First-principles data

We ran r2SCAN with HSE06's shift on glassy S-Sb (19 at.% Sb, balance S) and found that its calculated optical band gap Eg from the Tauc plot is 2.165 eV and its refractive index n at λ = 1550 nm is 2.316.
We ran r2SCAN on BiTi (P63/mmc) and found that its universal anisotropy factor AU is 2.6.
When Fe7Mn2Y3 (R-3m) is calculated with r2SCAN + SOC, the orbital contribution to the Mn magnetic moment with spins oriented along the c axis is 0.002 μB and the Mn orbital magnetic moment (spin quantization axis along a) is 0.000 μB.
We ran r2SCAN + SOC on CrNiPt2 (I4/mmm) and found that its Cr orbital magnetic moment (spin quantization axis along [1 −1 0]) is 0.050 μB, its Ni orbital magnetic moment (spin quantization axis along [1 −1 0]) is 0.028 μB and its orbital contribution to the Ni magnetic moment with spins oriented along the c axis is 0.025 μB.
We ran r2SCAN on Pd9PtSn2 (P4/mmm) and found that its electric field gradient Vzz at Pt is -5.87 ×10²¹ V/m² and its EFG asymmetry (Pt) is 0.00.
We ran r2SCAN with HSE06 band edges on interstitial tellurium in BaGeO6Te (P-6c2) (growth conditions giving the lowest defect formation energy) and found that its E_f(q = +1, EF = E_VBM) is 0.83 eV.
We ran r2SCAN + SOC on holes in Bi2TeI (R-3m) (remark: The undoped crystal's own electrons and holes change the coefficient by 10 μV/K or more up to 10²⁰ per cm³ at 300 K, up to 10²⁰ at 600 K and up to 10²¹ at 900 K, and the second set's often at heavier doping and lower temperature too. Those values, of which some even have their sign reversed, hang on the overlap, and on giving electrons and holes the same relaxation time. r2SCAN can close a real gap. HSE06 gives these bands no gap) and found that its Seebeck coefficient at room temperature and a carrier concentration of 1e+19 cm⁻³ is 0 μV K⁻¹.
When conduction-band electrons in B3H8Na (Pmn21) is calculated with HSE06 + SOC, the Seebeck coefficient at 600 K and a carrier concentration of 1e+18 cm⁻³ is -706 μV K⁻¹, the Seebeck coefficient at 600 K and a carrier concentration of 1e+19 cm⁻³ is -508 μV K⁻¹, the Seebeck coefficient at 600 K and a carrier concentration of 1e+20 cm⁻³ is -311 μV K⁻¹ and the Seebeck coefficient at 600 K and a carrier concentration of 1e+21 cm⁻³ is -126 μV K⁻¹.
When the 193Ir Mössbauer resonance in Ca2In8Ir (P4/mmm) is calculated with r2SCAN, the nuclear quadrupole splitting of Ir is 0.21 mm/s, the electric field gradient Vzz at Ir is 1.39 ×10²¹ V/m² and the EFG asymmetry (Ir) is 0.00.
We ran r2SCAN on Sn on Ga's site next to a vacancy of O in beta-Ga2O3 (C2/m) (remark: Sn_Ga–v_O(+3) is lower with its parts further apart; Sn_Ga–v_O(+2) is lower with its parts further apart) and found that its metastable (3+/2+) triple donor level above the valence band is 1.61 eV.
When Co2Ge2Zr (I4/mmm) is calculated with r2SCAN + SOC, the Co orbital magnetic moment (spin quantization axis along [110]) is 0.046 μB and the orbital contribution to the Co magnetic moment with spins oriented along the c axis is 0.044 μB.
We ran r2SCAN on Mo2TaTi2 (R-3m) and found that its universal anisotropy factor AU is 0.29.